Simulation summary

hexagonal WO$_{3}$ (P6/mmm, hexagonal), ε_[1$\bar{1}$00] = +1%, uniaxial by DFT-PBEsol → strain-induced change in total energy 1.552 meV atom⁻¹, uniaxial stress σ (positive in tension) 3.619 GPa
Ti$_{2}$ZrHfO$_{8}$ (P$\bar{4}$m2, tetragonal), -1.6% isotropic strain within the (110) plane by DFT-PBEsol → strain-induced change in total energy 4.215 meV atom⁻¹, average in-plane stress (tensile positive) -3.168 GPa
Al$_{3}$Ga$_{3}$N$_{5}$As (Cm, monoclinic), +2% isotropic strain within the (001) plane by MACE-MPA-0 (machine-learned potential) → strain-induced change in total energy 7.836 meV atom⁻¹, average in-plane stress (tensile positive) 4.784 GPa
Zn$_{2}$CdS$_{3}$ (P3m1, trigonal), +1.6% isotropic strain within the (0001) plane by Stillinger-Weber (force field) → strain-induced change in total energy 5.131 meV atom⁻¹, average in-plane stress (tensile positive) 2.412 GPa
Cu$_{2}$Co$_{8}$TaTi (R3m, rhombohedral), ε_[0001] = -3%, uniaxial by MACE-MPA-0 (machine-learned potential) → strain-induced change in total energy 8.536 meV atom⁻¹, uniaxial stress σ (positive in tension) -7.574 GPa
Al$_{4}$GaInN$_{6}$ (Cm, monoclinic), -3% isotropic strain within the (010) plane by PET-MAD-S 1.6 (machine-learned potential) → strain-induced change in total energy 24.25 meV atom⁻¹, average in-plane stress (tensile positive) -11.38 GPa
Y$_{2}$C$_{2}$IBr, freestanding sheet, uniaxial strain ε$_{yy}$ = +3%, y in-plane and ⊥ shortest lattice vector by DFT-PBE → strain-induced change in total energy 3.504 meV atom⁻¹, uniaxial stress (tension positive) 1.833 N/m
CrWGe$_{2}$Si$_{2}$ (Amm2, orthorhombic), +2% isotropic strain within the (001) plane by SevenNet-0 (machine-learned potential) → strain-induced change in total energy 8.529 meV atom⁻¹, average in-plane stress (tensile positive) 4.844 GPa
SnNi$_{2}$Hf$_{2}$ (P4/mbm, tetragonal), ε_[001] = +0.5%, uniaxial by SevenNet-0 (machine-learned potential) → strain-induced change in total energy 0.064 meV atom⁻¹, uniaxial stress σ (positive in tension) 0.241 GPa
wurtzite CdS (P6$_{3}$mc, hexagonal), +2.4% [0001] uniaxial strain, lateral dimensions fixed by PBE+D3 → strain-induced change in total energy 3.499 meV atom⁻¹, uniaxial stress σ (positive in tension) 2.174 GPa
PbLi$_{8}$O$_{6}$ (R$\bar{3}$, rhombohedral), -1% isotropic strain within the (11$\bar{2}$0) plane by MACE-MPA-0 (machine-learned potential) → strain-induced change in total energy 0.933 meV atom⁻¹, average in-plane stress (tensile positive) -1.591 GPa
IrTaTe$_{4}$ (Pmn2$_{1}$, orthorhombic), -1% isotropic strain within the (001) plane by r2SCAN+D3(BJ) → strain-induced change in total energy 2.358 meV atom⁻¹, average in-plane stress (tensile positive) -1.430 GPa
B1 PbTe, +2.4% [001] uniaxial strain, lateral dimensions fixed by DFT-PBEsol → strain-induced change in total energy 6.824 meV atom⁻¹, uniaxial stress σ (positive in tension) 2.619 GPa
ordered NbAs$_{0.5}$P$_{0.5}$ (Imm2, orthorhombic), +0.8% isotropic strain within the (001) plane by vdW-DF-C09 → strain-induced change in total energy 2.201 meV atom⁻¹, average in-plane stress (tensile positive) 2.716 GPa
SnF2 (P41212), +1.6% uniaxial strain along [100] by DFT-HSE06 (remark: doubtful: it includes the strain energy of another functional's geometry) → strain-induced change in total energy 0.515 meV atom⁻¹
Ca2HfMnBi4 (P-4m2), +1.5% biaxial strain in the (001) plane by SevenNet-0 (machine-learned potential) → strain-induced change in total energy 2.492 meV atom⁻¹, average in-plane stress (tensile positive) 0.932 GPa
AlCNi$_{3}$ (Pm$\bar{3}$m, cubic), -2.25% biaxial strain in (001), no Poisson relaxation by MACE-MPA-0 (machine-learned potential) → strain-induced change in total energy 16.12 meV atom⁻¹, average in-plane stress (tensile positive) -11.53 GPa
NbLaO$_{4}$ (I4$_{1}$/a, tetragonal), +3% isotropic strain within the (001) plane by MACE-MPA-0 (machine-learned potential) → strain-induced change in total energy 16.13 meV atom⁻¹, average in-plane stress (tensile positive) 5.586 GPa
Ga$_{4}$In$_{4}$As$_{7}$Sb (Amm2, orthorhombic), ε_[100] = -2.4%, uniaxial by DFT-PBEsol → strain-induced change in total energy 3.976 meV atom⁻¹, uniaxial stress σ (positive in tension) -2.068 GPa
NiRuGeSi (P2$_{1}$, monoclinic), ε_[010] = +1%, uniaxial by DFT-PBE → strain-induced change in total energy 0.584 meV atom⁻¹, uniaxial stress σ (positive in tension) 1.525 GPa
BiPtY (F$\bar{4}$3m, cubic), -1.5% isotropic strain within the (111) plane by DFT-PBEsol → strain-induced change in total energy 6.143 meV atom⁻¹, average in-plane stress (tensile positive) -2.730 GPa
ordered W$_{0.375}$Mo$_{0.625}$N (P3m1, trigonal), +2% isotropic strain within the (0001) plane by PET-OMat-S (machine-learned potential) → strain-induced change in total energy 12.54 meV atom⁻¹, average in-plane stress (tensile positive) 9.753 GPa
NiPdPtFe (R3m, rhombohedral), +2% isotropic strain within the (10$\bar{1}$0) plane by PET-OMat-S (machine-learned potential) → strain-induced change in total energy 9.553 meV atom⁻¹, average in-plane stress (tensile positive) 5.447 GPa
In$_{4}$CuAg (I422, tetragonal), +3% [001] uniaxial strain, lateral dimensions fixed by DFT-PBEsol (remark: doubtful) → strain-induced change in total energy 4.477 meV atom⁻¹
trigonal Te, ε_[0001] = +3.6%, uniaxial by DFT (LDA) → strain-induced change in total energy 7.618 meV atom⁻¹, uniaxial stress σ (positive in tension) 2.255 GPa
Sn$_{2}$PbSSe$_{2}$ (P$\bar{3}$m1, trigonal), -2.4% isotropic strain within the (11$\bar{2}$0) plane by PET-OMat-S (machine-learned potential) → strain-induced change in total energy 8.577 meV atom⁻¹, average in-plane stress (tensile positive) -2.144 GPa
ordered Ge$_{0.5}$Si$_{2.5}$N$_{4}$ (Pm, monoclinic), -3.6% biaxial strain in (100), no Poisson relaxation by PET-MAD-S 1.6 (machine-learned potential) → strain-induced change in total energy 52.56 meV atom⁻¹, average in-plane stress (tensile positive) -23.56 GPa
Mg$_{2}$GeSiO$_{6}$ (R3, rhombohedral), -2% isotropic strain within the (0001) plane by DFT-PBEsol (remark: doubtful) → strain-induced change in total energy 12.00 meV atom⁻¹
SiO$_{2}$ (Fd$\bar{3}$m, cubic), +1% biaxial strain in (111), no Poisson relaxation by DFT-PBEsol → strain-induced change in total energy 3.740 meV atom⁻¹, average in-plane stress (tensile positive) 3.394 GPa
GaSc$_{2}$Y$_{2}$N$_{5}$ (R3m, rhombohedral), -2% isotropic strain within the (0001) plane by SevenNet-l3i5 (machine-learned potential) → strain-induced change in total energy 12.13 meV atom⁻¹, average in-plane stress (tensile positive) -7.907 GPa
B3 BeS, ε_[001] = -3%, uniaxial by PET-OMAD-S (machine-learned potential) → strain-induced change in total energy 4.471 meV atom⁻¹, uniaxial stress σ (positive in tension) -3.289 GPa
SnCdO$_{3}$ (C2/m, monoclinic), ε_[010] = +2.4%, uniaxial by MACE-MPA-0 (machine-learned potential) → strain-induced change in total energy 3.828 meV atom⁻¹, uniaxial stress σ (positive in tension) 3.585 GPa